DFT results

formula, symmetry, functional, remark, shear modulus (Hill average) [GPa], Young's modulus (Hill average) [GPa], elastic constant C11 [GPa], elastic constant C12 [GPa], elastic constant C13 [GPa], elastic constant C33 [GPa]
Sc5Fe4Pd, No. 123, MACE-MPA-0 (machine-learned potential), doubtful: it relaxed to a cell whose proportions differ from the given one's by over 8%, 40.69, 108.6, 175.9, 75.30, 80.74, 156.1